1. second intermediate in the aqueous cleavage of the Si-N bond of Si(NH2)3-N(SiH3)2 (a cluster model of silicon nitride) by water (helped by ethylenediamine), 3 further explicit waters, etchant at 1 mol/L, associative path; at this point: adduct: ωB97M-V/SMD//B3LYP-D4 Si–N(leaving group) Wiberg bond index 0.65, IAO charge on the central Si atom 1.71 e, leaving N atom charge (IAO) -1.33 e, Wiberg bond index (WBI) for the new Si-O bond 0.63